Simulation summary

CoPt2Si6 (space group P-3m1); DFT (PBEsol); energy of formation -0.54 eV per atom
LiInO₂ (lithium indium oxide) (space group P6₃/mmc, no. 194); MACE-MPA-0 (machine-learned potential) (remark: without LO-TO splitting); top optical phonon 835 cm⁻¹
Nb2VW3 (space group Cmmm); rev-vdW-DF2; computed band gap 0.00 eV
LiAgP₂S₆ (space group C2, no. 5), -1.5% biaxial strain in the (010) plane; DFT (PBEsol) (remark: doubtful); hole mass (harmonic mean over directions) 0.926 m_e